Computed values

* Ga in Cmcm: r2SCAN meta-GGA interband ε2 (0.5 eV) 20, interband ε2 (0.75 eV) 33, interband ε2 (1 eV) 55, interband ε2 (1.25 eV) 41, interband ε2 (1.5 eV) 40, interband ε2 (2 eV) 43
* Mg$_6$CuSi in Amm2: r2SCAN meta-GGA interband ε2 (0.5 eV) 122, interband ε2 (0.75 eV) 88, interband ε2 (1 eV) 62, interband ε2 (1.25 eV) 43, interband ε2 (1.5 eV) 32, interband ε2 (2 eV) 18
* MgPdAg in P6$_3$/mmc: r2SCAN meta-GGA interband ε2 (3 eV) 8.2, interband ε2 (5 eV) 2.6
* Ca3Pt4Ga4 in I-43m: r2SCAN meta-GGA interband ε2 (0.5 eV) 65, interband ε2 (0.75 eV) 52, interband ε2 (1 eV) 54, interband ε2 (1.25 eV) 33, interband ε2 (1.5 eV) 18, interband ε2 (2 eV) 12
* LaAu2GaGe in P4/nmm: r2SCAN meta-GGA interband ε2 (0.5 eV) 52, interband ε2 (0.75 eV) 33, interband ε2 (1 eV) 23, interband ε2 (1.25 eV) 16, interband ε2 (1.5 eV) 14, interband ε2 (2 eV) 17
* ordered IrIn$_{0.5}$Al$_{0.5}$ in P4/mmm: r2SCAN meta-GGA interband ε2 (3 eV) 12, interband ε2 (5 eV) 8.2
* PdPt$_5$As in P4/mmm: r2SCAN meta-GGA interband ε2 (0.5 eV) 101, interband ε2 (0.75 eV) 48, interband ε2 (1 eV) 35, interband ε2 (1.25 eV) 34, interband ε2 (1.5 eV) 27, interband ε2 (2 eV) 21
* LaZn$_2$Ge$_2$ in I4/mmm: r2SCAN meta-GGA interband ε2 (3 eV) 15, interband ε2 (5 eV) 6.0